DFT results

r²SCAN predicts that magnesium cadmium manganese telluride (MgCd2MnTe4) [I-4, No. 82] has a shear modulus of 14 GPa and a Young's modulus of 36 GPa.
r²SCAN gives Cs2Ba2TiNb2O10 [Cmce] a shear modulus of 30 GPa and a Young's modulus of 76 GPa.
r2SCAN+rVV10 predicts that Ba2Th3As3S2 [I4/mmm, No. 139] has a shear modulus of 40 GPa and a Young's modulus of 102 GPa.
r²SCAN predicts that TlLa2O2 [I4/mmm] has a shear modulus of 31 GPa and a Young's modulus of 78 GPa.